Formula  Case  Functional  Remark  ¹⁷O quadrupolar coupling constant C_Q [MHz]  Quadrupolar asymmetry
amorphous InGaZnO4 (cooled at 3 K/ps)  O atom (bonded to 1 Ga and 2 Zn; 3.36 Å from the defect) at an O vacancy (charge 0; the missing O was bonded to 1 In, 1 Ga and 1 Zn; nearest metals Ga at 1.5 Å, Zn at 1.8 Å, In at 1.8 Å, In at 3.4 Å and Zn at 3.4 Å)  r2SCAN meta-GGA  such values missed their lab check; a learned potential made the glass  3.92  0.70